| formula | space group | method | mean density of states in a window of roughly ±0.2 eV centred on E_F [states/eV per atom] |
|---|---|---|---|
| TaMoW8 | P-1 | r²SCAN | 0.367 |